Simulation summary

Ni5Ga3Sn2 (Cmcm), r²SCAN meta-GGA geometry, axes labelled b, c, a from longest to shortest | r²SCAN | product ρλ of resistivity and mean free path (constant mean free path, along a) 9.11 ×10⁻¹⁶ Ω m² | product ρλ of resistivity and mean free path (constant mean free path, along b) 15.5 ×10⁻¹⁶ Ω m² | product ρλ of resistivity and mean free path (constant mean free path, along c) 18.6 ×10⁻¹⁶ Ω m² | product ρλ of resistivity and mean free path (constant mean free path, from the conductivity's mean over directions) 13.2 ×10⁻¹⁶ Ω m²